Computed values

amorphous SiO2 with 4.1 OH per nm², reaction O-H* + MoOF4 → O-MoOF3* + HF at a full inhibitor layer of bis(dimethylamino)dimethylsilane (bound by SiMe2(NMe2)2 + H* → SiC4H12N* + C2H7N; 2.1 per nm²), less one molecule per cell,, 1.45 nm² cell, gas at 10 Pa by transition-state theory on r²SCAN+rVV10 (remark: not checked against measurements; one patch of a glass that a learned potential made; the reference layer relaxed to a lower form; the slab has a lower form; with estimated vibrations) -> log10 of net reaction events per site per second at 250 °C, disregarding competing reactions -0.4, log10 of net reaction events per site per second at 400 °C, disregarding competing reactions -0.2, log10 of net reaction events per site per second at 550 °C, disregarding competing reactions -0.1